Simulation summary

## SnHfBaTe5 (Pc)
DFT (r2SCAN) results
mass per unit volume: 6.02 g/cm³
energy relative to the most stable decomposition products: 65 meV atom⁻¹
cohesive energy: 3.80 eV atom⁻¹